Calculated properties

When Ca<sub>4</sub>SbTe<sub>3</sub> [Pm-3m] is calculated with r2SCAN+rVV10, the interband ε<sub>2</sub> at 0.5 eV is 21, the interband ε<sub>2</sub> at 0.75 eV is 6.4, the interband ε<sub>2</sub> at 1 eV is 1.6, the interband ε<sub>2</sub> at 1.25 eV is 0.58, the interband ε<sub>2</sub> at 1.5 eV is 1.5 and the interband ε<sub>2</sub> at 2 eV is 0.72.